Computed values

## gaseous IrCp(NH3), name: ammine(cyclopentadienyl)iridium
binary-encounter-Bethe (BEB) theory on Hartree-Fock orbitals with an ωB97M-V threshold results
remark: not checked against measurements
total electron impact ionisation cross-section at 8 eV: 0.824 Å²
total electron impact ionisation cross-section at 10 eV: 2.19 Å²

## perovskite-phase PbTiO3 with Zr occupying 1 of the Ti sites in 8 formula units, sp. gr. P4mm, zero applied stress
r2SCAN+rVV10 results
remark: not checked against measurements; functionals give different forms of the perovskite cell
O contribution to the valence band maximum: 0.66
Pb contribution to the valence band maximum: 0.33
proportion of the conduction band edge derived from titanium states: 0.98

## H2PO4⁻-induced splitting of the Si–N bond of the water-solvated silicon nitride cluster Si(NH2)(OH)2-NH2, associative pathway, 3 additional explicit waters, etchant concentration 1 mol/L
ωB97M-V/C-PCM//B3LYP-D4 results
remark: this method missed its lab check; the change with temperature is unreliable; ωB97M-V's Si-N barriers are far below those from measured etch rates
log10 k (Eyring, per bond, k in s⁻¹, 80 °C, 1 M etchant): 5.4
log10 k (Eyring, per bond, k in s⁻¹, 160 °C, 1 M etchant): 4.8

## LaCl3 (10-10) surface, ligand transfer Cl* + Zn(C2H5)2 → C2H5* + ZnCl(C2H5), which hands C2H5 to a top La atom (originally bonded to 8 Cl), 1.96 nm² surface cell
r2SCAN+rVV10 results
interatomic C-La distance in the activated complex (bond made by the reaction): 2.51 angstrom
interatomic Zn-Cl distance in the activated complex (bond made by the reaction): 2.49 angstrom
r(Zn-C) at the TS, bond broken: 2.77 angstrom
r(Cl-La) at the TS, bond broken: 3.11 angstrom
lower bound for the TS imaginary mode (magnitude): 61 cm⁻¹

## initially unpassivated silver (111) surface with hydrogen adsorbed to an areal density of 3.5 atoms/nm², 0.86 nm² surface cell
r2SCAN+rVV10 results
avg. Bader partial charge prior to modification, surface Ag binding 1 added H: -0.02 e
avg. Bader partial charge, surface Ag carrying 1 added H, after modification: 0.06 e
starting mean length of the surviving Ag–Ag back bonds at surface Ag to which 1 added H will be bonded: 2.881 angstrom
average length of the unbroken Ag–Ag back bonds after surface modification, for surface Ag atoms with 1 added H attached: 2.892 angstrom

## amorphous SiO2 film on amorphous InGaZnO4, O atom (bonded to 1 H at 0.96 Å, 2 Zn at 2.07 to 2.16 Å and 1 In at 2.32 Å; bonded to the added H; 2.7 Å into the amorphous InGaZnO4 from the interface) at an O vacancy with added H (charge +3; 3.0 Å into the amorphous InGaZnO4 from the interface) in a stack
r2SCAN ΔSCF on HSE06 geometries results
remark: atoms' shifts narrowly missed their lab check; one small model of the interface; includes a wider rearrangement of the stack; an unsure alignment; atoms move off their sites; the passivant doesn't stay bonded at the defect
O 1s BE shift vs. the same atom without the defect: 1.93 eV

## bixbyite In2O3 (Ia-3), interstitial O, charge -2, C3 symmetry, local vibrational mode: the highest of 3, 2-fold degenerate
r2SCAN results
remark: its lab check passed, but had no case like this
harmonic frequency: 684 cm⁻¹
harmonic frequency calculated in the 80-atom host supercell with one k-point: 708 cm⁻¹
harmonic vibrational frequency with ¹⁸O substituted for ¹⁶O at the defect O atom: 679 cm⁻¹

## amorphous InGaZnO4 with 6.9 OH per nm², band of the skeletal bend at C bonded to three C and N (mixed with the skeletal bend at SiH2 bonded to N and O; the 3rd highest in wavenumber of 3 such; one mode per cell) at the reacting site before the step O-H* + O-SiH2(NHtBu)* → (O)2SiH2* + tBuNH2 (earlier: SiH2(NHtBu)2 binds at O-H and loses NHtBu as tBuNH2), 1.2 nm² cell
rev-vdW-DF2 results
remark: such values missed their lab check in r2SCAN+rVV10; one small patch, and a learned potential made the glass
harmonic vibrational frequency: 327 cm⁻¹

## Zn2SnO4 (P4122) doped with 1.5×10^21 cm^-3 Ti on Zn sites (6.25% substitution), neutral dopant in a periodic supercell, site coordinated by 6 O, undoped r2SCAN lattice parameters, site symmetry 2, without SOC
TASK on r2SCAN geometries results
remark: not checked against measurements
Fermi level position above the CBM (pristine host, same electron density, compensating jellium): 1.301 eV

## anatase-type TiO2 doped with 1 Ti-site Pb and 2 O-site F per 16 formula units, lowest-energy arrangement identified, zero stress, space group P-4m2, ideal anatase cell setting with a ≤ b
PBEsol on r2SCAN+rVV10 geometries results
remark: this method missed its lab check
ε_∞ along a: 6.33
clamped-ion permittivity along the b axis: 6.33
high-frequency relative permittivity parallel to the c axis: 6.08

## B on Si's site with added H near the interface of pseudomorphic Si0.75Ge0.25 on Si(001), 7.5 Å into the Si from interface 1
HSE06 results
remark: one site in one model; not checked against measurements
binding energy (positive if bound) relative to interstitial H 6.8 Å into the Si (Fermi level at the VBM of Si0.75Ge0.25): 0.87 eV
binding energy (positive if bound) relative to interstitial H 6.8 Å into the Si (Fermi level at mid-gap of Si0.75Ge0.25): 0.87 eV
binding energy (positive if bound) relative to interstitial H 6.8 Å into the Si (Fermi level at the CBM of Si0.75Ge0.25): 0.08 eV

## 2H-aluminium nitride, boron–gallium defect pair (BAl–GaAl), charge +1, spin 1/2, about C1 symmetry, nucleus: N with 4 Al at 1.87 to 1.90 Å, 2.9 Å from the atom with the most spin, the lower in isotropic coupling's size of 2 such
HSE06 results
a_iso(¹⁴N): 3.63 MHz
dipolar hyperfine coupling T of ¹⁴N (A∥ = A_iso + 2T): 2.23 MHz
C_Q(¹⁴N): 0.10 MHz
electric field gradient asymmetry parameter: 0.61
atomic spin population (Voronoi partitioning): 0.038 electrons
N_s↑ − N_s↓ in the atom's PAW sphere: 0.002 electrons